First-principles data

When a Cl atom (bonded to Si; accepting an H bond from O; one of 2 alike) of intact adsorbed SiCl2 on α-Al2O3 (0001) (hydroxylated, bridging OH: 15.3 nm⁻²) (areal coverage of 0.73 per square nanometer) is calculated with r²SCAN ΔSCF on r²SCAN+rVV10 geometries (remark: its lab check passed, but had no case like this), the binding energy Eb of the chlorine 2p3/2 level with respect to the vacuum level of the surface without adsorbates (calibrated to one measured line) is 203.19 eV.
When a Cl atom (in Cl2HOSi; bonded to Si; one of 2 alike) of the adsorbed product of the step O-SiCl3* + H2O → O-SiCl2(OH)* + HCl (earlier: SiCl4 binds at O-H and loses Cl as HCl) on α-cristobalite SiO2 (101) with silanol number αOH = 4.9 nm⁻² (single silanols) (areal coverage of 0.61 per square nanometer) is calculated with HSE06 ΔSCF on r²SCAN+rVV10 geometries (remark: its lab check passed, but had no case like this; the product may have lower forms), the binding energy Eb of the chlorine 2p3/2 level with respect to the vacuum level of the surface without adsorbates (calibrated to one measured line) is 205.91 eV.
We ran r²SCAN ΔSCF on r²SCAN+rVV10 geometries on a Cl atom (bonded to 3 Ru of the surface) of reacted MoCl5 (split into Cl4Mo (on Ru) and Cl (on Ru)) on Ru(0001) with a quarter monolayer of atomic oxygen adsorbed at hcp hollows in a (2×2) arrangement (areal coverage of 0.99 per square nanometer) (remark: its lab check passed, but had no case like this; other products may be lower) and found that its Cl 2p3/2 XPS peak position on a Fermi-referenced binding-energy scale calibrated with one measured line is 198.35 eV.
We ran PBEsol ΔSCF on r²SCAN+rVV10 geometries on a Cl atom (bonded to Si of the surface; one of 2 alike) of reacted Cl2 (split into 2 × Cl (on Si)) on Si(111), with one H on each top Si atom (coverage 0.87 per nm²) (remark: other products may be lower) and found that its binding energy Eb of the chlorine 2p3/2 level with respect to the vacuum level of the surface without adsorbates (calibrated to one measured line) is 203.61 eV.